Simulation summary

r2SCAN gives chalcopyrite CdSiAs2 an occupied As 4p band centre relative to the VBM of -2.79 eV.